Task: estimate the LDA result for In₄GaSb₅ (R3m, rhombohedral) (pressure: 1.5 GPa).
Answer: volume 31.9 Å³/atom

Task: estimate the vdW-DF-cx result for Ga₈Te₃Se₃S₂ (P3m1, trigonal) (remark: doubtful: the gap is so narrow that the bands may be inverted).
Answer: mean electron effective mass 0.10 m_e

Q: What does PW91 give for RbCd₂AsTe (I4̄m2, tetragonal)?
A: The theoretical band gap is 0.00 eV.

Task: estimate the r2SCAN result for famatinite Cu3SbS4 (I-42m) (+3% biaxial strain in the (100) plane, other dimensions held).
Answer: mean distance to the nearest neighbour 2.354 Å, shortest distance from S to its first shell of neighbours 2.335 Å and longest distance from S to its first shell of neighbours 2.477 Å